Computed values

Crystal; Space group; Case; Method; Remark; Result
Cr2TaNbC4; R-3m; (11-20) surface, 6.1 Å film; r²SCAN; -; magnetic moment per atom 0.68 Bohr magnetons per atom
tetragonal Ta₅VSi₂; P4̄m2; -; r²SCAN; -; "density of electronic states g(E) within roughly 0.4 eV on either side of the Fermi level 0.953 states/eV per atom; polycrystalline shear modulus in the Voigt-Reuss-Hill approximation 75.96 GPa; Young's modulus (Voigt–Reuss–Hill average) 202.8 GPa; ν_VRH 0.335; longitudinal wave velocity of the polycrystalline aggregate 4.831 km/s; transverse wave speed c_T in a polycrystalline solid 2.406 km/s"
orthorhombic Lu₂Pt(010); Pnma; film thickness 6.9 Å; r²SCAN; -; surface energy γ 1.36 J/m2
tetragonal Ti₂Ga; I4/mmm; Si substituting for Ga (Si_Ga), substitution level 1/9; BEEF-vdW; doubtful: it includes the strain energy of another functional's geometry; energy of substitution -0.39 eV
rhombohedral bismuth selenide; -; Sc substituting for Bi (Sc_Bi), 25% Sc doping; r²SCAN+rVV10; doubtful; c-axis lattice parameter 29.19 Å
Gd2AgZn; P4/mmm; (110) surface, 5.1 Å film; HISS; doubtful: it includes the strain energy of another functional's geometry; surface energy γ 1.01 J/m2
Hf5Ta2C7; P-1; neutral B interstitial, 28-atom cell, from the pure elements; HSE06; doubtful: it includes the strain energy of another functional's geometry; energy of formation 3.79 eV
Li2O; Fm-3m; Sn substituting for Li, 6.25% Sn; r²SCAN; -; "total spin moment m_s of the cell 1 μ_B; largest local spin magnetic moment μ_spin 0.145 μ_B"
NaLiH6Si4O12; Cc; -; HSE06; -; theoretical E_gap 7.01 eV
trigonal VWTaC₃(112̄0); P3m1; film thickness 6.1 Å; HSE06; -; workfunction 4.43 eV
trigonal W₃VS₇Te; P3m1; Ga substituting for W (Ga_W) (site 1 of 3), substitution level 1/12; PET-OMat-S (machine-learned potential); doubtful: it includes the strain energy of another functional's geometry; energy of substitution 3.91 eV
tetragonal HfIrGa₅; P4/mmm; -; r²SCAN; -; density of electronic states g(E) within roughly 0.4 eV on either side of the Fermi level 0.339 states/eV per atom
tetragonal Y₂IrIn(110); P4/mmm; film thickness 7.3 Å; PBEsol; -; workfunction 3.61 eV
orthorhombic La₂Ir₂Cu; Immm; -; BEEF-vdW; -; density of electronic states g(E) within roughly 0.2 eV on either side of the Fermi level 0.611 states/eV per atom
hexagonal Zr₃MnAl₃Si₂; P6̄2m; neutral Zr-on-Si antisite defect (Zr_Si), vs. pure elements, 27 atoms/cell; r²SCAN+rVV10; -; energy of formation 4.45 eV
monoclinic ZnGa₂Se₃Te; C2; -; PBEsol; -; volume 25.2 A^3/atom